Computed values

* (1 1 0) Mg₂MnGaN₄ surface [Pmn2₁], 8.5 Å thin film: hybrid DFT (HSE06) magnetic moment per atom 0.25 Bohr magnetons per atom